{"compound": "O-deficient site (V_O) with 2 H added, close to the a-HfO2/a-SiO2 interface", "system": "1.5 Å into the amorphous SiO2 from interface 1", "method": "r²SCAN", "remark": "one site in one model; the carrier is trapped on other atoms nearby; includes a wider rearrangement of the stack; not checked against measurements", "binding energy, positive = bound, referenced to 2 separate H interstitial atoms 4.0 Å into the amorphous SiO2, at EF = EC(a-HfO2) [eV]": 0.58}